crystal	case	functional	remark	result
a-HfO2 (6.7 OH/nm²)	reaction O-H* + Si(nPr)(OMe)3 → O-Si(nPr)(OMe)2* + MeOH (Si(nPr)(OMe)3 = trimethoxy(propyl)silane), 10 Pa gas pressure, 1.19 nm² cell	transition-state theory on r2SCAN+rVV10	this method missed its lab check on sticking probabilities; one patch of a glass that a learned potential made	Arrhenius activation energy of the reaction from the adsorbed state (250 °C) 0.60 eV; log10 of the prefactor of the reaction from the adsorbed state in s⁻¹ (250 °C) 10.9; log10 of the rate constant of the reaction from the adsorbed state in s⁻¹ (250 °C) 5.1; log10 of the reaction probability per collision (250 °C) -1.9
clean ruthenium (0001) surface	reaction Ru(EtCp)(dmpd) → C14H19Ru* + H* (by C-H scission; Ru(EtCp)(dmpd) = (2,4-dimethylpentadienyl)(ethylcyclopentadienyl)ruthenium) at a full inhibitor layer of acetylacetone (enol) (bound by Hacac → C5H7O2* + ½ H2; 2.5 per nm²), less one molecule per cell,, 10 Pa gas pressure, 1.57 nm² cell	transition-state theory on optB88-vdW//r2SCAN+rVV10	not checked against measurements; with estimated vibrations	Arrhenius activation energy of the reaction from the adsorbed state (250 °C) 0.54 eV; log10 of the rate constant of the reaction from the adsorbed state in s⁻¹ (250 °C) 8.8; log10 of the reverse rate constant in s⁻¹ (250 °C) 6.4; log10 of the reaction probability per collision (250 °C) -0.2